Relaxed structures from a DFT study of interstitial O near the interface of SiO2 on the polar faces of 4H-SiC (model 3)

They can include metastable forms and reference structures, such as a clean host or a free molecule. Learned potentials proposed many of the starting structures, and made any amorphous part.

A periodic cell (C91H8O63Si119, charge -2), relaxed in r2SCAN:
281
Lattice="11.0972 0 0 -0.4268 11.089 0 -0.2774 0.1456 26.3739" pbc="T T T"
C 4.123 4.504 0.592
C 3.266 7.493 0.579
C 0.031 0.06 0.741
C 8.025 0.797 0.668
C 5.024 1.534 0.688
C 1.952 2.19 0.741
C 10.124 3.019 0.721
C 7.136 3.776 0.67
C 1.15 5.227 0.733
C 5.502 9.654 0.67
C 9.293 5.975 0.785
C 6.308 6.717 0.75
C 0.326 8.18 0.781
C 8.501 8.991 0.81
C 2.407 10.418 0.83
Si 3.711 2.761 1.22
Si 9.764 1.268 1.265
Si 6.735 2.037 1.296
Si 0.721 3.503 1.325
Si 8.845 4.25 1.315
Si 5.847 4.988 1.293
Si 2.863 5.746 1.251
Si 8.024 7.212 1.332
Si 5.005 7.949 1.288
Si 4.183 10.891 1.271
Si -0.109 6.463 1.357
Si 2.023 8.664 1.363
Si 10.22 9.453 1.394
Si 7.166 10.193 1.36
Si 1.617 0.55 1.608
C 9.723 1.28 3.192
C 6.72 2.027 3.189
C 3.716 2.765 3.153
C 0.741 3.502 3.22
C 8.85 4.241 3.209
C 5.853 4.984 3.184
C 2.879 5.733 3.167
C -0.102 6.463 3.241
C 8.01 7.22 3.22
C 5.003 7.944 3.188
C 7.159 10.167 3.233
C 4.162 10.892 3.188
C 2.033 8.669 3.251
C 10.171 9.429 3.273
C 1.608 0.547 3.399
Si 6.295 0.302 3.841
Si 8.433 2.512 3.831
Si 5.43 3.259 3.812
Si 2.453 4.004 3.82
Si 7.57 5.478 3.831
Si 4.577 6.218 3.824
Si 6.717 8.435 3.841
Si 3.337 1.051 3.877
Si 0.305 1.796 3.9
Si 10.56 4.739 3.855
Si 1.605 6.947 3.864
Si 9.72 7.699 3.872
Si 3.736 9.172 3.853
Si 0.761 9.889 3.938
Si 8.873 10.656 3.866
C 6.294 0.294 5.733
C 8.43 2.512 5.728
C 5.436 3.256 5.711
C 2.456 4 5.724
C 10.566 4.74 5.748
C 7.571 5.475 5.725
C 4.58 6.216 5.72
C 6.715 8.427 5.734
C 3.733 9.173 5.748
C 3.323 1.045 5.763
C 0.315 1.788 5.778
C 1.605 6.95 5.756
C 9.714 7.695 5.762
C 0.755 9.901 5.809
C 8.863 10.647 5.757
Si 6.717 2.022 6.349
Si 5.86 4.983 6.349
Si 1.605 0.553 6.405
Si 9.707 1.284 6.383
Si 3.736 2.773 6.368
Si 0.752 3.514 6.385
Si 8.857 4.243 6.357
Si 2.881 5.72 6.375
Si -0.102 6.464 6.39
Si 8.001 7.199 6.367
Si 5.008 7.935 6.37
Si 2.035 8.668 6.41
Si 10.137 9.415 6.412
Si 7.15 10.148 6.37
Si 4.165 10.894 6.382
C 6.714 2.015 8.226
C 3.728 2.768 8.246
C 8.864 4.245 8.233
C 5.857 4.981 8.231
C 8.007 7.199 8.245
C 1.598 0.551 8.292
C 9.71 1.277 8.253
C 0.756 3.511 8.269
C 2.876 5.72 8.261
C -0.098 6.472 8.276
C 5.003 7.929 8.253
C 2.028 8.671 8.294
C 10.139 9.417 8.295
C 7.151 10.136 8.251
C 4.156 10.888 8.258
Si 7.149 3.746 8.843
Si 10.981 0.054 8.937
Si 8.001 0.778 8.868
Si 4.998 1.532 8.879
Si 2.034 2.279 8.925
Si 10.139 3.001 8.879
Si 4.146 4.484 8.893
Si 1.174 5.236 8.919
Si 9.29 5.976 8.889
Si 6.302 6.708 8.874
Si 3.3 7.434 8.928
Si 8.438 8.911 8.925
Si 5.438 9.652 8.889
Si 2.451 10.398 8.922
Si 0.32 8.194 8.954
C 7.995 0.764 10.73
C 10.14 2.99 10.749
C 7.153 3.743 10.7
C 6.309 6.708 10.744
C 10.973 0.06 10.839
C 4.986 1.527 10.755
C 2.037 2.283 10.825
C 4.137 4.482 10.779
C 1.167 5.239 10.812
C 9.306 5.979 10.768
C 3.289 7.427 10.83
C 8.449 8.898 10.825
C 5.434 9.642 10.762
C 2.445 10.399 10.806
C 0.322 8.207 10.866
Si 6.714 2.007 11.308
Si 8.87 4.241 11.323
Si 5.868 4.977 11.316
Si 1.597 0.552 11.448
Si 9.656 1.29 11.438
Si 0.73 3.512 11.421
Si 5.016 7.913 11.403
Si 7.149 10.13 11.397
Si 4.163 10.88 11.405
Si 3.755 2.772 11.481
Si 2.866 5.697 11.487
Si -0.098 6.476 11.475
Si 8.012 7.158 11.454
Si 2.036 8.691 11.501
Si 10.132 9.438 11.54
C 6.706 1.975 13.111
C 8.897 4.253 13.137
C 5.849 4.978 13.12
C 7.138 10.098 13.238
C 1.598 0.584 13.32
C 9.606 1.308 13.338
C 0.701 3.517 13.292
C 5.019 7.875 13.264
C 4.176 10.868 13.268
C 3.785 2.775 13.447
C 2.86 5.671 13.437
C -0.076 6.487 13.386
C 8.012 7.114 13.376
C 2.06 8.713 13.422
C 10.132 9.471 13.496
Si 6.322 0.292 13.829
Si 0.226 1.79 13.842
Si 3.361 1.012 13.922
Si 8.27 2.645 13.876
Si 5.652 3.289 13.906
Si 10.502 4.758 13.897
Si 7.526 5.265 13.895
Si 4.634 6.132 13.88
Si 6.726 8.372 13.87
Si 1.642 6.989 14.042
Si 9.7 7.692 14.03
Si 3.833 9.148 13.971
Si 2.382 3.906 14.051
Si 0.789 9.99 14.078
Si 8.73 10.692 14.061
C 7.162 3.743 15.107
O 6.415 0.376 15.396
O 3.407 0.845 15.538
O 0.091 1.859 15.45
O 10.216 4.832 15.525
O 4.864 5.891 15.476
H 9.694 7.644 15.51
O 6.659 8.283 15.483
O 4.135 9.072 15.59
O 8.394 10.817 15.633
O 2.039 3.626 15.676
O 1.766 7.164 15.675
O 1.021 10.233 15.716
H 7.149 3.658 16.188
Si 1.005 2.629 16.53
Si 5.495 8.791 16.517
Si 2.406 0.156 16.605
Si 7.534 0.165 16.744
Si 10.519 4.873 17.118
Si 4.757 6.003 17.091
Si 1.9 6.716 17.232
O 1.705 1.435 17.342
O 7.082 1.723 17.256
O 6.095 10 17.323
O -0.006 3.413 17.514
O 0.621 5.837 17.512
O 3.204 5.819 17.476
O 5.195 7.511 17.487
O 5.579 4.828 17.803
O 2.732 10.519 17.816
O 9.341 5.507 18.029
O 8.521 0.179 18.098
O 1.864 7.827 18.407
Si 7.724 1.512 18.792
Si 5.836 4.047 19.225
O 7.142 3.165 19.252
O 10.552 7.621 19.439
Si 2.628 10.533 19.433
Si 9.64 6.26 19.46
O 4.489 3.198 19.629
O 6.564 0.705 19.735
Si 0.95 8.208 19.704
O 9.053 1.809 19.816
O 1.206 9.813 19.843
O 3.865 9.606 19.929
O 8.204 6.681 20.04
O 3.113 0.935 20.075
O 5.942 5.273 20.319
O 10.419 5.15 20.372
O 5.94 7.918 20.565
Si 3.907 2.192 20.751
Si 6.778 6.556 20.783
Si 4.83 8.983 21.064
O 1.409 7.6 21.155
Si 6.325 0.654 21.3
Si 9.041 1.777 21.382
O 5.053 1.581 21.719
O 2.936 3.046 21.744
O 5.578 10.214 21.812
Si 10.371 4.514 21.854
O 10.135 0.731 22.013
O 9.425 3.23 22.001
O 7.638 1.256 22.052
O 2.87 5.705 22.108
O 3.856 8.156 22.071
Si 2.522 7.281 22.278
O 7.124 6.363 22.375
O 0.732 4.194 22.457
Si 2.336 4.259 22.602
O 9.708 5.643 22.797
O 8.728 9.67 23.254
Si 8.288 6.014 23.419
Si 9.489 11.101 23.415
O 2.031 7.596 23.845
O -0.14 11.017 24.11
O 2.738 4.19 24.201
O 8.649 7.3 24.323
Si 8.053 8.767 24.407
O 9.048 0.839 24.503
O 7.832 4.914 24.502
O 6.445 8.638 24.524
O 5.316 4.183 24.603
O 7.14 2.443 24.675
O 3.947 9.137 24.697
O 5.953 11.125 24.679
O 4.096 6.428 24.769
Si 3.167 7.745 25.034
Si 3.935 4.84 25.091
Si 7.597 1.005 25.181
Si 6.79 3.904 25.182
Si 5.379 9.694 25.181
Si 0.807 0.397 25.547
O 1.352 1.972 25.698
O 8.536 9.452 25.789
O 1.735 10.556 25.782
H 4.758 1.662 25.963
H 9.878 3.187 25.996
H 0.818 5.364 26.008
H 6.05 6.864 26.029
H 9.047 6.135 26.07
H 0.047 8.337 26.057

A periodic cell (C91H8O63Si119, charge -2), relaxed in r2SCAN:
281
Lattice="11.0972 0 0 -0.4268 11.089 0 -0.2774 0.1456 26.3739" pbc="T T T"
C 4.113 4.501 0.586
C 3.258 7.49 0.577
C 0.023 0.057 0.737
C 8.018 0.792 0.66
C 5.016 1.531 0.684
C 1.944 2.188 0.738
C 10.116 3.016 0.717
C 7.127 3.771 0.665
C 1.141 5.225 0.73
C 6.299 6.714 0.747
C 5.495 9.651 0.667
C 9.285 5.972 0.783
C 0.318 8.178 0.778
C 8.494 8.987 0.808
C 2.4 10.415 0.829
Si 3.702 2.758 1.22
Si 9.756 1.267 1.265
Si 6.726 2.033 1.296
Si 0.712 3.502 1.325
Si 8.837 4.248 1.314
Si 5.838 4.986 1.291
Si 2.854 5.743 1.25
Si 8.015 7.209 1.333
Si 4.997 7.946 1.289
Si 4.175 10.889 1.271
Si -0.118 6.461 1.357
Si 2.015 8.662 1.364
Si 10.213 9.45 1.396
Si 7.159 10.189 1.36
Si 1.61 0.548 1.608
C 3.708 2.765 3.149
C 9.715 1.279 3.188
C 6.713 2.026 3.185
C 0.733 3.502 3.216
C 8.841 4.24 3.205
C 5.845 4.984 3.18
C 2.87 5.733 3.163
C -0.111 6.463 3.239
C 8.002 7.22 3.218
C 4.995 7.944 3.185
C 2.025 8.669 3.248
C 7.151 10.166 3.23
C 4.154 10.892 3.185
C 10.162 9.429 3.271
C 1.599 0.547 3.396
Si 6.287 0.302 3.841
Si 8.425 2.512 3.83
Si 5.422 3.259 3.811
Si 2.444 4.004 3.82
Si 7.562 5.479 3.831
Si 4.569 6.218 3.823
Si 6.709 8.435 3.843
Si 3.329 1.051 3.877
Si 0.296 1.796 3.899
Si 10.552 4.739 3.854
Si 1.597 6.947 3.864
Si 9.711 7.699 3.874
Si 3.728 9.172 3.854
Si 0.752 9.889 3.939
Si 8.865 10.656 3.867
C 6.287 0.297 5.729
C 8.422 2.514 5.724
C 5.428 3.258 5.707
C 2.447 4.002 5.72
C 10.559 4.741 5.743
C 7.563 5.478 5.723
C 4.572 6.219 5.716
C 6.707 8.43 5.732
C 3.726 9.175 5.745
C 3.315 1.047 5.76
C 0.306 1.79 5.774
C 1.597 6.952 5.753
C 9.705 7.697 5.76
C 0.746 9.903 5.807
C 8.855 10.649 5.754
Si 6.709 2.024 6.35
Si 5.85 4.987 6.348
Si 1.596 0.555 6.405
Si 9.698 1.287 6.384
Si 3.727 2.776 6.368
Si 0.743 3.516 6.385
Si 8.85 4.245 6.356
Si 2.873 5.722 6.375
Si -0.11 6.466 6.389
Si 7.993 7.202 6.371
Si 5 7.938 6.372
Si 2.027 8.671 6.409
Si 10.128 9.417 6.415
Si 7.141 10.15 6.371
Si 4.158 10.896 6.383
C 6.707 2.021 8.223
C 3.719 2.774 8.241
C 8.858 4.25 8.228
C 5.847 4.988 8.224
C 7.998 7.204 8.247
C 7.141 10.142 8.248
C 1.59 0.556 8.288
C 9.701 1.282 8.25
C 0.747 3.514 8.267
C 2.869 5.725 8.259
C -0.105 6.475 8.271
C 4.996 7.935 8.253
C 2.021 8.675 8.288
C 10.128 9.42 8.296
C 4.148 10.892 8.255
Si 7.141 3.758 8.837
Si 10.972 0.059 8.937
Si 7.993 0.781 8.87
Si 4.988 1.538 8.876
Si 2.027 2.283 8.925
Si 10.13 3.003 8.883
Si 4.139 4.489 8.895
Si 1.166 5.239 8.918
Si 9.283 5.98 8.889
Si 6.292 6.712 8.877
Si 3.292 7.44 8.928
Si 8.424 8.919 8.934
Si 5.431 9.66 8.895
Si 2.442 10.403 8.92
Si 0.315 8.197 8.95
C 7.987 0.768 10.729
C 4.978 1.537 10.744
C 7.146 3.764 10.685
C 6.299 6.714 10.747
C 10.964 0.066 10.834
C 2.03 2.289 10.823
C 10.13 2.992 10.754
C 4.13 4.49 10.78
C 1.161 5.241 10.808
C 9.3 5.984 10.765
C 3.283 7.434 10.828
C 8.431 8.912 10.836
C 5.426 9.653 10.767
C 2.436 10.408 10.799
C 0.321 8.209 10.856
Si 6.709 2.027 11.284
Si 8.859 4.245 11.328
Si 5.86 4.983 11.329
Si 1.587 0.557 11.446
Si 9.643 1.289 11.449
Si 0.723 3.514 11.421
Si 5.008 7.924 11.405
Si 7.128 10.151 11.434
Si 4.156 10.895 11.407
Si 3.75 2.777 11.483
Si 2.857 5.703 11.485
Si -0.103 6.48 11.47
Si 8.005 7.164 11.451
Si 2.034 8.702 11.501
Si 10.13 9.438 11.523
C 6.711 2.016 13.059
C 8.888 4.249 13.143
C 5.837 4.979 13.139
C 1.584 0.59 13.315
C 0.694 3.519 13.293
C 5.013 7.889 13.264
C 7.107 10.13 13.296
C 4.164 10.89 13.254
C 9.592 1.294 13.362
C 3.777 2.779 13.448
C 2.85 5.68 13.433
C -0.078 6.489 13.378
C 8.01 7.116 13.361
C 2.068 8.727 13.426
C 10.139 9.46 13.45
Si 0.216 1.79 13.844
Si 6.283 0.396 13.908
Si 3.354 1.017 13.923
Si 8.247 2.634 13.886
Si 5.653 3.264 13.924
Si 10.494 4.761 13.886
Si 7.519 5.266 13.9
Si 4.623 6.149 13.871
Si 6.727 8.374 13.862
Si 2.378 3.912 14.047
Si 1.635 7.004 14.032
Si 9.698 7.696 14.013
Si 3.854 9.19 13.97
Si 8.746 10.651 14.047
Si 0.779 9.993 14.062
C 7.155 3.735 15.12
O 6.235 0.797 15.407
O 3.337 0.862 15.54
O 0.084 1.875 15.455
O 10.21 4.84 15.518
O 4.809 5.954 15.481
H 9.695 7.666 15.494
O 6.682 8.21 15.471
O 4.231 9.185 15.587
O 8.571 10.569 15.637
O 2.035 3.644 15.682
O 1.746 7.2 15.669
O 0.978 10.23 15.707
H 7.156 3.682 16.203
Si 1 2.647 16.529
Si 5.588 8.852 16.495
Si 2.346 0.16 16.596
Si 10.503 4.89 17.105
Si 4.692 6.129 17.075
Si 1.841 6.781 17.23
Si 7.961 10.557 17.196
O 6.372 9.979 17.272
O 1.67 1.444 17.358
O 8.12 1.106 17.464
O -0.004 3.441 17.518
O 0.577 5.881 17.513
O 3.16 5.913 17.506
O 5.161 7.617 17.488
O 5.503 4.953 17.81
O 2.679 10.518 17.808
O 9.307 5.491 18.023
O 8.882 9.865 18.219
O 1.794 7.89 18.407
O 7.034 3.157 18.825
Si 7.69 1.665 18.869
Si 5.759 4.082 19.137
Si 9.61 6.261 19.443
Si 2.581 10.527 19.417
O 10.521 7.598 19.485
O 4.493 3.161 19.582
O 6.608 0.718 19.668
Si 0.888 8.236 19.717
O 9.006 1.807 19.83
O 3.849 9.619 19.899
O 1.176 9.833 19.891
O 8.172 6.66 20.034
O 3.079 0.938 20.055
O 6.042 5.125 20.354
O 10.366 5.118 20.353
O 5.833 7.792 20.526
Si 3.887 2.176 20.721
Si 6.768 6.502 20.784
Si 4.793 8.934 21.013
O 1.375 7.611 21.161
Si 6.329 0.601 21.251
Si 9.05 1.741 21.416
O 5.058 1.529 21.64
O 2.974 3.066 21.728
O 5.63 10.151 21.705
Si 10.366 4.503 21.837
O 10.129 0.685 22.004
O 7.618 1.23 22.014
O 9.429 3.2 21.992
O 2.857 5.722 22.094
O 3.812 8.188 22.066
Si 2.488 7.296 22.279
O 0.736 4.177 22.414
O 7.109 6.351 22.378
Si 2.339 4.269 22.586
O 9.695 5.613 22.795
O 8.725 9.643 23.252
Si 8.278 5.996 23.42
Si 9.487 11.067 23.423
O 2.013 7.595 23.851
O -0.143 11.011 24.11
O 2.732 4.191 24.183
O 8.64 7.281 24.319
Si 8.041 8.747 24.41
O 9.027 0.829 24.473
O 7.822 4.892 24.492
O 6.434 8.625 24.517
O 5.305 4.176 24.595
O 7.123 2.43 24.663
O 3.941 9.129 24.691
O 5.946 11.11 24.662
O 4.082 6.424 24.759
Si 3.156 7.741 25.038
Si 3.925 4.837 25.088
Si 7.585 0.993 25.178
Si 6.776 3.89 25.183
Si 5.371 9.682 25.184
Si 0.804 0.394 25.551
O 1.345 1.97 25.691
O 8.524 9.443 25.784
O 1.731 10.554 25.779
H 4.748 1.658 25.959
H 9.869 3.186 25.993
H 0.808 5.364 26.005
H 6.042 6.86 26.026
H 9.04 6.131 26.068
H 0.039 8.335 26.054

A periodic cell (C91H8O63Si119, charge -2), relaxed in r2SCAN:
281
Lattice="11.0972 0 0 -0.4268 11.089 0 -0.2774 0.1456 26.3739" pbc="T T T"
C 4.121 4.506 0.578
C 3.266 7.496 0.574
C 0.03 0.062 0.732
C 8.027 0.798 0.658
C 5.025 1.535 0.684
C 1.953 2.192 0.739
C 10.125 3.02 0.72
C 7.137 3.777 0.665
C 1.149 5.227 0.732
C 6.308 6.718 0.746
C 5.506 9.655 0.668
C 9.294 5.973 0.787
C 0.326 8.179 0.779
C 8.502 8.995 0.807
C 2.405 10.419 0.822
Si 3.712 2.763 1.217
Si 2.863 5.747 1.247
Si 9.764 1.27 1.264
Si 6.735 2.037 1.294
Si 0.721 3.505 1.327
Si 8.845 4.249 1.317
Si 5.846 4.989 1.289
Si 8.024 7.213 1.33
Si 5.006 7.949 1.287
Si 4.183 10.892 1.268
Si -0.109 6.462 1.359
Si 2.023 8.665 1.361
Si 10.222 9.454 1.393
Si 7.168 10.194 1.361
Si 1.617 0.551 1.603
C 3.717 2.764 3.149
C 9.723 1.278 3.189
C 6.721 2.025 3.185
C 0.741 3.501 3.219
C 8.849 4.238 3.209
C 5.854 4.982 3.18
C 2.881 5.731 3.163
C -0.102 6.46 3.241
C 8.011 7.219 3.217
C 5.004 7.942 3.186
C 2.034 8.668 3.247
C 7.159 10.167 3.232
C 4.162 10.891 3.184
C 10.171 9.427 3.27
C 1.608 0.545 3.394
Si 6.294 0.301 3.842
Si 8.432 2.509 3.833
Si 5.431 3.257 3.812
Si 2.454 4.002 3.821
Si 7.57 5.476 3.832
Si 4.579 6.215 3.825
Si 6.718 8.434 3.842
Si 3.337 1.05 3.876
Si 0.305 1.793 3.9
Si 10.559 4.736 3.858
Si 1.606 6.944 3.863
Si 9.72 7.697 3.872
Si 3.738 9.17 3.853
Si 0.762 9.887 3.935
Si 8.873 10.654 3.867
C 6.295 0.291 5.732
C 8.429 2.506 5.729
C 5.436 3.251 5.712
C 2.457 3.994 5.724
C 10.563 4.732 5.75
C 7.571 5.469 5.727
C 4.583 6.209 5.722
C 6.717 8.424 5.733
C 3.736 9.169 5.746
C 3.323 1.042 5.76
C 0.313 1.783 5.776
C 1.606 6.944 5.753
C 9.714 7.689 5.759
C 0.756 9.896 5.804
C 8.864 10.644 5.755
Si 1.604 0.548 6.403
Si 9.706 1.279 6.387
Si 6.717 2.017 6.356
Si 3.737 2.767 6.374
Si 0.751 3.507 6.388
Si 8.853 4.235 6.366
Si 5.862 4.975 6.358
Si 2.883 5.714 6.376
Si -0.102 6.457 6.39
Si 8.002 7.194 6.369
Si 5.01 7.93 6.372
Si 2.036 8.663 6.406
Si 10.138 9.41 6.409
Si 7.151 10.145 6.372
Si 4.166 10.891 6.385
C 6.714 2.008 8.233
C 8.858 4.232 8.245
C 5.86 4.967 8.242
C 8.007 7.189 8.245
C 1.598 0.545 8.287
C 9.707 1.272 8.257
C 3.73 2.761 8.252
C 0.755 3.503 8.271
C 2.879 5.712 8.26
C -0.098 6.46 8.272
C 5.006 7.921 8.252
C 2.03 8.662 8.284
C 10.139 9.409 8.289
C 7.153 10.133 8.252
C 4.157 10.884 8.259
Si 7.998 0.776 8.88
Si 5.003 1.526 8.894
Si 2.035 2.272 8.926
Si 10.14 2.993 8.889
Si 7.146 3.728 8.874
Si 4.147 4.478 8.903
Si 1.177 5.228 8.921
Si 9.29 5.962 8.892
Si 6.303 6.696 8.879
Si 3.301 7.427 8.925
Si 0.323 8.183 8.942
Si 8.437 8.902 8.923
Si 5.44 9.646 8.889
Si 2.449 10.39 8.916
Si 10.554 11.136 8.933
C 7.993 0.761 10.745
C 7.147 3.712 10.748
C 6.309 6.691 10.747
C 4.991 1.521 10.774
C 2.039 2.276 10.824
C 10.142 2.98 10.76
C 4.138 4.477 10.79
C 1.174 5.23 10.812
C 9.304 5.957 10.768
C 3.291 7.42 10.822
C 0.326 8.191 10.842
C 8.449 8.884 10.817
C 5.438 9.638 10.757
C 2.44 10.39 10.792
C 10.545 11.14 10.83
Si 8.871 4.222 11.35
Si 5.865 4.966 11.343
Si 1.595 0.543 11.439
Si 9.659 1.278 11.447
Si 6.707 1.968 11.39
Si 0.735 3.505 11.425
Si 8.013 7.141 11.449
Si 5.017 7.91 11.397
Si 7.154 10.126 11.397
Si 4.157 10.87 11.4
Si 3.753 2.767 11.491
Si 2.87 5.695 11.499
Si -0.099 6.463 11.463
Si 2.035 8.681 11.489
Si 10.141 9.418 11.513
C 6.692 1.904 13.237
C 8.895 4.226 13.171
C 5.845 4.966 13.155
C 5.024 7.885 13.242
C 7.163 10.094 13.229
C 4.151 10.856 13.241
C 1.593 0.578 13.308
C 9.613 1.288 13.35
C 0.709 3.514 13.295
C -0.081 6.474 13.359
C 8.016 7.091 13.36
C 2.054 8.701 13.398
C 10.154 9.441 13.439
C 3.779 2.772 13.454
C 2.867 5.679 13.46
Si 0.232 1.785 13.842
Si 6.744 8.365 13.835
Si 6.281 0.163 13.93
Si 3.353 1.002 13.907
Si 8.278 2.616 13.928
Si 5.64 3.279 13.945
Si 10.514 4.756 13.903
Si 7.527 5.256 13.911
Si 4.646 6.17 13.903
Si 1.62 6.992 14.029
Si 9.703 7.68 14.007
Si 3.819 9.146 13.973
Si 8.783 10.642 14.027
Si 2.385 3.911 14.062
Si 0.792 9.975 14.052
C 7.164 3.741 15.156
O 0.084 1.877 15.448
O 6.724 8.376 15.428
O 3.385 0.871 15.528
O 10.283 4.878 15.538
O 4.921 6.049 15.497
H 9.702 7.654 15.486
O 5.777 10.906 15.49
O 4.112 9.109 15.572
O 8.631 10.656 15.615
O 2.041 3.637 15.689
O 1.63 7.202 15.657
O 1.013 10.233 15.684
H 7.175 3.743 16.242
Si 5.698 9.283 16.367
Si 0.997 2.639 16.532
Si 2.377 0.159 16.578
Si 10.586 4.915 17.131
Si 4.809 6.448 17.073
Si 1.863 6.854 17.224
Si 8.173 10.687 17.239
O 1.692 1.439 17.334
O 8.107 1.228 17.398
O 5.241 7.941 17.4
O -0.013 3.423 17.521
O 3.271 6.158 17.476
O 6.73 9.902 17.48
O 0.731 5.8 17.586
O 2.727 10.548 17.791
O 5.584 5.259 17.882
O 9.389 5.572 18.006
O 9.309 10.28 18.198
O 1.713 7.998 18.354
O 7.013 3.278 18.727
Si 7.688 1.794 18.812
Si 5.771 4.238 19.106
Si 9.628 6.318 19.448
Si 2.602 10.595 19.4
O 4.5 3.285 19.503
O 10.506 7.674 19.509
O 6.616 0.835 19.612
Si 0.874 8.332 19.703
O 8.987 1.941 19.798
O 3.858 9.68 19.89
O 1.196 9.922 19.895
O 3.118 1.026 19.986
O 8.172 6.696 20.01
O 6.073 5.154 20.423
O 10.373 5.172 20.359
O 5.848 7.842 20.539
Si 3.913 2.281 20.642
Si 6.786 6.555 20.799
Si 4.811 9.001 20.995
O 1.397 7.685 21.132
Si 6.337 0.69 21.195
Si 9.059 1.798 21.38
O 5.077 1.635 21.573
O 2.993 3.152 21.66
O 5.648 10.239 21.653
Si 10.389 4.548 21.838
O 10.112 0.706 21.965
O 7.624 1.299 21.976
O 9.474 3.231 21.998
O 2.881 5.794 22.075
O 3.827 8.27 22.06
Si 2.505 7.368 22.255
O 0.766 4.239 22.4
O 7.153 6.434 22.39
Si 2.368 4.335 22.55
O 9.718 5.646 22.809
O 8.743 9.659 23.247
Si 8.303 6.033 23.433
Si 9.49 11.096 23.392
O 2.028 7.637 23.835
O 2.76 4.221 24.147
O -0.141 11.052 24.089
O 8.669 7.305 24.352
Si 8.06 8.77 24.41
O 9.028 0.846 24.452
O 7.834 4.915 24.488
O 6.451 8.643 24.512
O 5.323 4.199 24.594
O 7.134 2.446 24.664
O 3.953 9.148 24.697
O 5.951 11.126 24.664
O 4.092 6.445 24.758
Si 3.164 7.76 25.03
Si 3.938 4.855 25.076
Si 7.594 1.006 25.172
Si 6.792 3.908 25.18
Si 5.386 9.695 25.184
Si 0.806 0.407 25.54
O 1.354 1.981 25.692
O 8.527 9.474 25.786
O 1.73 10.56 25.772
H 4.757 1.663 25.959
H 9.879 3.191 25.996
H 0.815 5.365 26.006
H 6.05 6.866 26.025
H 9.051 6.131 26.073
H 0.047 8.332 26.055
